{"compound": "gas-phase reaction Al(CH3CH(CH3)O)(C2H5)2 → AlH(CH3CH(CH3)O)(C2H5) + C2H4", "method": "transition-state theory on ωB97M-V//PBE0-D3(BJ) with Lindemann falloff", "remark": "this method missed its lab check on main-group rates", "lg(k/s⁻¹) at 300 °C in 100 Pa of N2": -1.4}
{"compound": "the gas-phase reaction AlH(N(CH3)2)2 → AlH2(N(CH3)2) + CH3NCH2", "method": "transition-state theory on ωB97M-V//PBE0-D3(BJ) with Lindemann falloff", "remark": "this method missed its lab check on main-group rates", "lg(k/s⁻¹) at 300 °C in 100 Pa of N2": -3.1}
{"compound": "outward hopping of H atoms at the NiSi(111) surface with Ni/Si termination", "system": "axes b < a < c, 1.3 H atoms/nm², from its most stable site 2.15 to 4.3 Å deep to that up to 2.15 Å deep, no tunneling", "method": "BEEF-vdW + harmonic transition-state theory on rescaled rev-vdW-DF2 geometries and vibrations", "remark": "not checked against measurements", "decadic logarithm of the 200 °C rate coefficient in s⁻¹": 10.5, "decadic logarithm of the 300 °C rate coefficient in s⁻¹": 11.0, "decadic logarithm of the 400 °C rate coefficient in s⁻¹": 11.3}
{"compound": "gas-phase reaction Al(C2H5)2Br → AlH(C2H5)Br + C2H4", "method": "transition-state theory on CCSD(T)//PBE0-D3(BJ) with Lindemann falloff", "remark": "the same calculation in ωB97M-V missed its lab check on main-group rates", "lg(k/s⁻¹) at 300 °C in 100 Pa of N2": -0.2}
{"compound": "TiO2 glass", "system": "reaction Ti-O + NH3 → Ti-NH2 + H-O of one molecule with one Ti-O bond, at one 1.78 Å bond picked for a low transition state, with the attacked Ti bonded to 5 O, and the leaving O to 2 Ti at an angle of 131° to the bond", "method": "transition-state theory on r²SCAN+rVV10", "remark": "not checked against measurements; a learned potential made the glass; other bonds change too; may be several orders of magnitude too high; the search is unsure in glasses with a metal; the attacked bond doesn't fully break; no tunnelling or back reaction", "intrinsic rate constant at 25 °C with the molecule in place at the bond (log10 of the value in s⁻¹)": -3.4, "log10 per-bond rate (s⁻¹, equilibrated with 1 bar of gas, 25 °C)": -3.6}
{"compound": "gas-phase reaction Sc(Me-amd)Cp2 → Sc(CH3NC(CH2)NCH3)Cp + CpH", "system": "Me-amd: N,N'-dimethylacetamidinate", "method": "transition-state theory on ωB97M(2)//PBE0-D3(BJ) with Lindemann falloff", "remark": "the same calculation in ωB97M-V missed its lab check on main-group rates; the saddle lies below the separated products", "lg(k/s⁻¹) at 300 °C in 100 Pa of N2": -10.7}
{"compound": "outward diffusion of H at the ferromagnetic Ni(111) surface", "system": "2.1 H atoms/nm², from its most stable site up to 2.15 Å deep to that on the surface, no tunneling", "method": "rev-vdW-DF2 + harmonic transition-state theory", "decadic logarithm of the 200 °C rate coefficient in s⁻¹": 11.3, "decadic logarithm of the 300 °C rate coefficient in s⁻¹": 11.6, "decadic logarithm of the 400 °C rate coefficient in s⁻¹": 11.8}
{"compound": "H-containing amorphous SiBCN (8 at.% H, simulated as Si28B24N54C8H10)", "system": "reaction Si-N + H2O → Si-OH + H-N of one molecule with one Si-N bond, at one 1.74 Å bond picked as typical, with the attacked Si bonded to 4 N, and the leaving N to 1 B and 2 Si at angles of 116° and 121° to the bond", "method": "transition-state theory on r²SCAN+rVV10", "remark": "not checked against measurements; the glass is a bond-switching model; other bonds change too; this glass's gap and easiest reactions may be those of defects; may be several orders of magnitude too high; the attacked bond doesn't fully break; no tunnelling or back reaction", "intrinsic rate constant at 25 °C with the molecule in place at the bond (log10 of the value in s⁻¹)": -4.7, "log10 per-bond rate (s⁻¹, equilibrated with 1 bar of gas, 25 °C)": -16.2}